According to RPBE, a periodically ordered alloy containing 1 Ag_Cu per 16 Cu lattice sites in copper [Fm-3m] (neutral Cu15Ag cell of space group Im-3m, uniaxial tension along [110], other stress components relaxed) (remark: not checked against measurements; earlier instabilities weren't tested) has an ideal tensile strength (first peak of the true stress) of 3.95 GPa, an engineering tensile strain at the peak stress of 7.5 % and a change in the ideal tensile strength from the pure host's of -10.9 %.